At the r²SCAN on HSE06 geometries level, the Mn_Ga–Mg_Ga complex in hexagonal GaN (charge +1, spin 1, about Cs symmetry, nucleus: Ga with 4 N at 1.92 to 2.03 Å, 3.2 Å from the atom with the most spin, mean of 2 alike) shows a ⁶⁹Ga nuclear quadrupole coupling eQV_zz/h of 23.9 MHz and a ∫(ρ↑ − ρ↓) dV over the atom's Voronoi cell of 0.009 electrons.

At the HSE06 level, the point defect Mo_Ga in beta-Ga2O3 [#12] (charge +1, spin 1, on the Ga site with 6 O at a mean 2.00 Å, about C1 symmetry, nucleus: Ga with 6 O at 1.92 to 2.08 Å, 3.09 Å from the atom with the most spin) shows a ⁶⁹Ga nuclear quadrupole coupling eQV_zz/h of 12.7 MHz, an electric field gradient asymmetry parameter of 0.23, a ∫(ρ↑ − ρ↓) dV over the atom's Voronoi cell of 0.011 electrons, a s-orbital spin population in the atom's PAW sphere of 0.008 electrons, a p-orbital spin population in the atom's PAW sphere of 0.004 electrons and a d contribution to the site's PAW-sphere spin magnetisation of 0.001 electrons.

At the PBEsol on HSE06 geometries level, the Sc_Mg–Ga_Mg complex in rocksalt MgO (charge -1, spin 1/2, about C2v symmetry, nucleus: Ga with 6 O at 2.19 to 2.44 Å, part of the defect, 2.71 Å from the atom with the most spin) (remark: not a gapped ground state in this method) shows a ⁶⁹Ga nuclear quadrupole coupling eQV_zz/h of -12.4 MHz and a ∫(ρ↑ − ρ↓) dV over the atom's Voronoi cell of 0.037 electrons.

At the DD-PBE0 on HSE06 geometries level, the Li_i–Ga_Si complex in α-quartz SiO2 [#154] (charge -1, spin 1/2, about C1 symmetry, nucleus: Ga with 4 O at 1.85 to 2.11 Å, part of the defect and with the most spin) (remark: this charge is never the stable one) shows a ⁶⁹Ga nuclear quadrupole coupling eQV_zz/h of 30.5 MHz and a ∫(ρ↑ − ρ↓) dV over the atom's Voronoi cell of 0.499 electrons.

At the HSE06 level, the H_i–Ga_Ti complex in rutile TiO2 [#136] (charge -1, spin 1/2, about C1 symmetry, nucleus: Ga with 6 O at 1.94 to 2.03 Å, part of the defect, 3.5 Å from the atom with the most spin) shows a ⁶⁹Ga nuclear quadrupole coupling eQV_zz/h of -9.99 MHz, an electric field gradient asymmetry parameter of 0.46 and a ∫(ρ↑ − ρ↓) dV over the atom's Voronoi cell of 0.000 electrons.

At the PBEsol on HSE06 geometries level, the Ge_Al–Ga_Al complex in wurtzite AlN [#186] (charge 0, spin 1/2, about Cs symmetry, nucleus: Ga with 4 N at 1.93 to 1.98 Å, part of the defect, 3.21 Å from the atom with the most spin) (remark: this charge is never the stable one) shows a ⁶⁹Ga nuclear quadrupole coupling eQV_zz/h of 9.66 MHz and a ∫(ρ↑ − ρ↓) dV over the atom's Voronoi cell of 0.002 electrons.